Simulation summary

r²SCAN+rVV10 gives C$_{16}$H$_{18}$N$_{2}$O in #2 a formation energy of -0.10 eV/atom.
r²SCAN gives MgPtAl$_{3}$ in #11 a formation energy of -0.56 eV/atom.